First-principles data

Task: estimate the LDA result for the (001) facet of GaY2Te [Cmcm, No. 63] (6.2 Å thick layer).
Answer: electron work function 3.34 eV